crystal & symmetry & case & functional & remark & classical capture barrier from the configuration-coordinate curves (electron capture at charge +1) [eV] & Marcus capture barrier (electron capture at charge +1) [eV] & classical capture barrier from the configuration-coordinate curves (hole capture at charge 0) [eV] & Marcus capture barrier (hole capture at charge 0) [eV] \\
\hline
InGaZnO$_4$ & P2/m, monoclinic & oxygen divacancy (v$_{O}$–v$_{O}$), with its cations ordered, on the O site with 2 Ga + 2 Zn neighbours at a mean 1.99 Å and the O site with 2 Ga + 2 Zn neighbours at a mean 1.99 Å, net spin 1 μB at charge +1 and 0 μB at charge 0, in a metastable form at charge +1 & HISS & one charge is never the lowest (negative U); such barriers missed their lab check, and real ones can be far lower & 0.00 & 0.00 & 0.82 & 0.68 \\